First-principles data

We ran r2SCAN on Ta segregating to the (21$\bar{3}$1) twin boundary of hexagonal close-packed Ru (Ru-site substitution at the site of greatest compression, GB area per solute 0.93 nm²) (remark: this method missed its lab check) and found that its solute binding energy relative to a substitutional site in bulk Ru, negative if bound is 0.18 eV.